AuAl₂ (Fm3̄m, cubic), vacancy-mediated Y diffusion, substitutional on the Al site, paired with V_Al by PBEsol on r²SCAN geometries (remark: the same calculation in r2SCAN missed its lab check; may not be converged with the cell's size) => activation energy of diffusion at a fixed vacancy concentration 0.40 eV
Si vacancy with added H near the interface of Si₄O₅N₂ on Si(001), located in Si, interface 1 at a distance of 3.4 Å by r2SCAN (remark: one site in one model; the same calculation in HSE06 missed its lab check) => transition level above valence band of Si (0/-1) 0.52 eV
the reaction BH* → B* + H* on Pt(111) by rev-vdW-DF2 (remark: not checked against measurements) => reaction energy (each species adsorbed separately) 0.28 eV
product adduct in the gas-phase ligand-exchange reaction of Ta(CH₃)₄Cl with Al(CH₃)₃ to give Ta(CH₃)₅ and Al(CH₃)₂Cl, in the singlet electronic state by ωB97M-V//ωB97X-D3(BJ) (remark: not checked against measurements) => enthalpy at 298 K relative to the separated reactants -45.9 kJ/mol
(CH₃)₂NNH₂* dissociation into N(CH₃)₂* and NH₂* on Cl-precovered Ru(0001) (5.9 Cl/nm²), cell cross-section 1.02 nm^2 by harmonic transition-state theory on optB88-vdW//rev-vdW-DF2 (remark: the same calculation in rev-vdW-DF2 missed its lab check on clean surfaces' barriers; may be too fast, as any rise to the separated fragments isn't counted) => log10 of the forward rate constant in s⁻¹ (200 °C) 6.6, log10 of the forward rate constant in s⁻¹ (300 °C) 7.6, log10 of the forward rate constant in s⁻¹ (400 °C) 8.3
adsorbate-free W(110), band of the symmetric N-C stretch of CH3 bonded to N (one mode per cell) at the reacting site after the step SiMe3(NMe2) → SiMe3* + NMe2*, supercell cross-section 1.1 nm² by r²SCAN+rVV10 (remark: such values missed their lab check in r2SCAN+rVV10; the product may have lower forms) => harmonic wavenumber 916 cm-1, harmonic wavenumber with D in place of H 789 cm-1
TiO₂-terminated (001) face of tetragonal SrTiO₃, bare to begin with, after each of 5.0 O per nm² is replaced by 2 Cl, reaction O(surface) + Cl2(g) → 2 Cl(surface) + 1/2 O2(g), 1.21 nm^2 surface supercell by RPBE//r²SCAN+rVV10 (remark: not checked against measurements; a rebuilt layer, which a real surface needn't reach) => mean reaction energy (from zero up to this coverage) -0.51 eV
gaseous SiH3(hfac), name: (hexafluoroacetylacetonato)silane by binary-encounter-Bethe (BEB) theory on G0W0 levels//ωB97X-D3(BJ) (remark: this method missed its lab check) => peak total electron-impact ionization cross section 21.5 Å²
clean AlAs(001)-c(4×4)β surface, reaction AsH2C(CH3)3(g) → AsHC(CH3)3* + H* (dissociative adsorption) at the two atoms of one dimer (bare As and bare As), at the center dimer of a dimer block, 1.28 nm² supercell by HSE06-D3(BJ)//r²SCAN+rVV10 (remark: r2SCAN+rVV10 missed its lab check on barriers; other bonds change too) => reverse barrier 0.59 eV
wurtzite AlN (P63mc), Zn on Al's site next to Zn on Al's site, charge +1, spin 3/2, about Cs symmetry, nucleus: Zn with 4 N at 1.93 to 2.17 Å, part of the defect, 2.17 Å from the atom with the most spin, mean of 2 alike by r²SCAN on HSE06 geometries (remark: the isotropic part lacks core polarization) => isotropic ⁶⁷Zn hyperfine coupling a -29.6 MHz, axial ⁶⁷Zn hyperfine coupling b (A∥ = a + 2b) -1.79 MHz
wurtzite ZnO, Li_Zn-Liᵢ, defect charge of 0 by r2SCAN => Bader charge of O (mean over 2 atoms 1.7 Å from the defect's centre) -1.34 e, Bader charge of O (mean over 2 atoms 2.3 Å from the defect's centre) -1.31 e, Bader charge of O (one atom 3.0 Å from the defect's centre) -1.31 e, Bader charge of Zn (mean over 4 atoms 3.1 Å from the defect's centre) 1.25 e, Bader charge of Zn (mean over 5 atoms 3.4 Å from the defect's centre) 1.26 e, Bader charge of O (one atom 3.6 Å from the defect's centre) -1.29 e
the reaction Rh(CH2CHCH2)(CO)2* + O* → Rh(CH2CHCH)(CO)2* + OH* on Rh(211) precovered with 7.5 O per nm², 1.07 nm² cell by optB88-vdW//rev-vdW-DF2 (remark: the same calculation in rev-vdW-DF2 missed its lab check on clean surfaces' barriers; the layer rearranges into a higher form than its reference, and a lower one may exist; it binds differently on the clean surface) => energy of the transition state less that on the clean surface, both relative to the gas 2.51 eV